compound; symmetry; case; functional; remark; result
monoclinic GeHfPd; P21/m; r²SCAN meta-GGA geometry, axes labelled c, a, b from longest to shortest; r²SCAN with spin–orbit coupling + Boltzmann transport with a constant mean free path; "the same calculation in r2SCAN missed its lab check; so anisotropic that a polycrystal's value can lie far from the mean"; ordinary Hall coefficient R0 in the weak-field limit at 295 K, averaged over directions (negative for electron-like carriers) 9.73 ×10⁻¹⁰ m³/C
reaction Ru(cyclo[C(CHCH3)CHCHCHCH])* → Ru* + cyclo[C(CHCH3)CHCHCHCH]* on Al-terminated RuAl(100) precovered with 7.4 Al per nm²; -; 1.07 nm² of surface per periodic cell; harmonic transition-state theory on rev-vdW-DF2; "this method missed its lab check on clean surfaces' barriers; an adsorbed state may be short-lived; a lower path, on which other bonds change too, may exist; only an estimate, as no saddle converged"; log₁₀(k_−1/s⁻¹), reverse step, per site with θ = 1 for each reacting adsorbate, T = 300 °C 4.8
HNMe2 adsorbed on a free monolayer of MoS2, with one top S in 16 missing; -; undissociated, 0.72 molecules/nm²; r²SCAN+rVV10; -; "adsorbate net charge from Bader analysis 0.05 e; vacuum energy level shift on adsorption -0.40 eV"
substrate-free 1L black phosphorus (phosphorene) with one adsorbed H atom; -; -; HSE06; such values missed their lab check; "(+/0) defect level above the top of the valence band 0.72 eV; (+/0) defect level below the bottom of the conduction band 0.88 eV; defect level ε(+1/0) with respect to the vacuum level -4.74 eV; (0/-) defect level above the top of the valence band 1.42 eV; (0/-) defect level below the bottom of the conduction band 0.17 eV; defect level ε(0/-1) with respect to the vacuum level -4.04 eV"
free-standing (101) slab of tetragonal (P42/nmc) HfO2 with 5 cation layers; -; Miller indices based on a 3.6 × 3.6 × 5.2 Å unit cell, each surface carrying 1 extra O in peroxide form per 45 Å² cell; r²SCAN+rVV10; not checked against measurements; "cation-plane spacing d(1–2), numbered from the outermost plane, mean of top and bottom 2.879 Å; cation-plane spacing d(2–3), numbered from the outermost plane, mean of top and bottom 2.924 Å"
solid CoO; Fm-3m; etch reaction CoO(s) + 2 Hacac(g) → Co(acac)2(g) + H2O(g); HSE06-D3(BJ)//r²SCAN+rVV10; "only r2SCAN+rVV10 has a lab check's verdict; another spin state is close in energy"; total reaction energy per atom removed 0.12 eV
amorphous 1:1:2 indium-gallium-zinc oxide; -; O atom (bonded to 1 Ga and 3 Zn at 1.92 to 2.02 Å), non-defective cell, melt-quench realization 3; r²SCAN with semicore states; "such values missed their lab check; a learned potential made the glass"; NQCC C_Q for ¹⁷O 0.97 MHz
F interstitial in low-density amorphous InGaZnO4 (5.53 g/cm³); -; defect charge -1, fluoride anion with Zn–F bonds of 1.95 Å and 2.08 Å; r²SCAN; a learned potential made the glass; "ω_max of the defect (harmonic, host fixed) 394 1/cm; Bader partial charge on that fluorine -0.80 e"